RbCuCl3 in I4/mcm, no. 140
functional: r²SCAN
unit-cell edge length a: 7.147 Å
lattice constant c: 9.455 Å
mass density: 3.513 g cm⁻³
mean nearest-neighbour distance: 2.498 Å
shortest interatomic contact: 2.218 Å

MnN in I4/mmm, no. 139, B on the N site, 1 out of 16
functional: optB88-vdW
electronic density of states near the Fermi level (within about 0.4 eV): 0.637 states/eV per atom
spin polarization around the Fermi energy: -4.13 %
total magnetic moment per cell: 0.747 μB
maximum local spin moment: 2.888 μB

Pd4Ag(10-11) surface in R-3m, no. 166, t_film = 4.8 Å
functional: r²SCAN
work function: 5.00 eV

La3Pt2CuIn3 in P-62m, (10-10) surface, 20.0 Å film
functional: HISS
calculated E_gap: 0.00 eV

La5Ti2O12 in C2/m, neutral Ti vacancy, 38-atom cell, from the pure elements
functional: PET-OMat-S (machine-learned potential)
ΔEf: 14.19 eV

HgZn7S4Te4 in P3m1, neutral Cu interstitial, 48-atom cell
functional: r²SCAN
calculated ε(lowest unoccupied) − ε(highest occupied): 0.000 eV

CdHgZn2Se4 in Pmm2, no. 25, In on the Hg site, 1 out of 4
functional: MACE-MPA-0 (machine-learned potential)
substitution energy: -0.41 eV

PdSn, thin film exposing the (110) face, approximately 10 Å thick
functional: r²SCAN
remark: doubtful
electronic density of states near the Fermi level (within about 0.2 eV): 0.344 states/eV per atom

Pd5AgSi in P4/mmm, no. 123, Mg on the Ag site, 1 out of 4
functional: rev-vdW-DF2
remark: doubtful: it includes the strain energy of another functional's geometry
substitution energy: -1.63 eV

Cs2Ni3S4(110) surface in Fmmm, no. 69, t_film = 10.1 Å
functional: HISS
calculated E_gap: 0.95 eV

HfNi4Al3 in P4/mmm, no. 123
functional: HSE06
electronic density of states near the Fermi level (within about 0.4 eV): 0.365 states/eV per atom

Cd3Zn2S2Se3 in R3m, (11-20) surface, 8.2 Å film
functional: optPBE-vdW
electron affinity χ: 4.39 eV

Hf2Rh in Fd-3m, no. 227, neutral missing Rh atom, 24-atom simulation cell
functional: HSE06
electronic density of states near the Fermi level (within about 0.4 eV): 0.535 states/eV per atom

MnTiVSe4 in P1, no. 1, Ru on the Ti site, 1 out of 4
functional: PBEsol
substitution energy: 2.31 eV

Si2Se, isolated sheet
functional: HSE12s
electron affinity χ: 4.62 eV

IrPt3 in Pm-3m, no. 221, Ni on the Ir site, 1 out of 8
functional: HISS
electronic density of states near the Fermi level (within about 0.4 eV): 0.939 states/eV per atom

WSSe in Pm
functional: rVV10
hole effective mass (harmonic mean over directions): 0.794 m0

Ti2WNi in Fm-3m, Hf substituting for Ti, 1 in 16
functional: PET-MAD-S 1.6 (machine-learned potential)
substitution energy: 0.23 eV

Sr2CaP4(010) surface in Fdd2, no. 43, t_film = 4.3 Å
functional: LDA
ionisation energy: 3.42 eV

rock-salt TaC, Pd on the Ta site, 1 out of 16
functional: optB86b-vdW
electronic density of states near the Fermi level (within about 0.4 eV): 0.382 states/eV per atom

4H-SiC in P63mc, no. 186, W on the Si site (site 1 of 2), 1 out of 16
functional: LDA
remark: doubtful: it includes the strain energy of another functional's geometry
substitution energy: 4.69 eV

Al2BAs3(010) surface in Imm2, no. 44, t_film = 11.4 Å
functional: LAK
ionisation energy: 4.88 eV

Nb3B2 in P4/mbm, (101) surface, 7.2 Å film
functional: BEEF-vdW
remark: doubtful: it includes the strain energy of another functional's geometry
surface energy γ: 3.42 J/m2

TiCo2NiSi2 in Pmn21, no. 31
functional: PBEsol
incompressibility: 207 GPa

Pt2Al3 in P-3m1, no. 164, Hg on the Al site (6-fold site), 1 out of 18
functional: r²SCAN
remark: doubtful
substitution energy: 2.44 eV

Sn2SbTe3Se in C2
functional: PBEsol
electronic density of states near the Fermi level (within about 0.4 eV): 0.366 states/eV per atom
energy of mixing ΔE_mix (reference states: Sn2SbSe4 and Sn2SbTe4, both in space group Fdd2): 14.94 meV atom⁻¹

ScInS2(11-20) surface in P63/mmc, no. 194, t_film = 7.3 Å
functional: HSEsol
remark: doubtful: it includes the strain energy of another functional's geometry
surface energy γ: 0.65 J/m2

Cu6Zn5Ge in P2/m, no. 10, Co on the Cu site (next to 4 Cu, 2 Ge and 6 Zn), 1 out of 12
functional: LDA
remark: doubtful: the cells may differ in a second way, such as a distortion that only some of them made, so their differences needn't come from the stated change
electronic density of states near the Fermi level (within about 0.4 eV): 0.282 states/eV per atom

TaSeS in Cm, no. 8
functional: r2SCAN+D3(BJ)
remark: doubtful: it includes the strain energy of another functional's geometry
formation energy from the elements: -1.06 eV per atom

chalcopyrite CdSnAs2 in I-42d
functional: PBEsol
unit-cell edge length a: 6.117 Å
lattice constant c: 11.96 Å
lab value: a = 6.084, c = 11.916 Å (chalcopyrite)

UCuBi2(100) surface in P4/nmm, no. 129, t_film = 4.5 Å
functional: PET-OMat-S (machine-learned potential)
remark: not the ground state
surface energy γ: 0.51 J/m2

NbCo3Al2(110) surface in P4/mmm, no. 123, t_film = 7.8 Å
functional: v2-sregTM
work function: 4.60 eV